First-principles data

[HSE06 on r2SCAN+rVV10 geometries] La substituting for Hf at the 180° domain wall on (010) in ferroelectric orthorhombic (Pca2_1) HfO2, tetragonal pattern conserved, polar layers in registry, ε_biax = +1% perpendicular to the polar axis, q = -1, defect at (0, 0, 0) in fractional coordinates of the non-polar parent cell, 53 Å² of wall per defect (remark: not checked against measurements; uncorrected for its images' field, which can attract the wall): E_bind (defect–wall, positive when attractive) = 0.187 eV, absolute value of the defect energy difference between the two domains = 0.001 eV
[r2SCAN+rVV10] Mg substituting for Hf at the 180° domain wall on (100) in ferroelectric orthorhombic (Pca2_1) Hf0.5Zr0.5O2, DW with inverted tetragonal pattern and registered polar layers, planar cation ordering alternating along c, defect charge -2, at (0, 0, 0) in non-polar parent-cell coordinates, wall area per defect 51 Å² (remark: not checked against measurements; the wall slides freely from some places; uncorrected for its images' field, which can attract the wall): E_bind (defect–wall, positive when attractive) = 0.254 eV
[LDA on r2SCAN+rVV10 geometries] a vacancy of O at the 180° domain wall on (010) in polar orthorhombic (Pca21) HfO2, with the tetragonal pattern kept and the polar layers in register, at -2% biaxial strain across the polar axis, charge 0, defect at (0.25, 0.75, 0.25) of the non-polar parent's cell, 3-fold O site, one defect per 52 Å² of wall (remark: not checked against measurements): E_bind (defect–wall, positive when attractive) = 0.061 eV, absolute value of the defect energy difference between the two domains = 0.000 eV
[LDA on r2SCAN+rVV10 geometries] Yb replacing Ga at the 180° (21-30) DW in wurtzite-phase GaN, IDB* wall with one kink per 2.5 unit cells, moving by kink propagation, q = 0, wall area per defect 87 Å² (remark: not checked against measurements): E_bind (defect–wall, positive when attractive) = 0.131 eV, absolute value of the defect energy difference between the two domains = 0.000 eV